[r2SCAN+rVV10] TiN (100), bare, tricarbonyl(trimethylenemethane)ruthenium adsorbed on a full inhibitor layer of isopropanol (bound by iPrOH → C3H7O* + ½ H2; 5.0 per nm²), surface cell area 1.78 nm²: shortest distance from the molecule's C to an inhibitor's H = 2.78 Å, height of the precursor's Ru above the undisturbed layer's top heavy atom = 3.3 Å, net Bader charge of the adsorbed molecule = -0.01 e
[transition-state theory on optB88-vdW//r2SCAN+rVV10] bare amorphous HfO₂ substrate, tricarbonyl(trimethylenemethane)ruthenium adsorbed, lateral cell area 1.19 nm², under 10 Pa of gas (remark: not checked against measurements; one patch of a glass that a learned potential made; the adsorbed molecule has a nearly broken bond): log10 of the equilibrium fractional coverage by the intact molecule, ignoring reactions (250 °C) = -4.3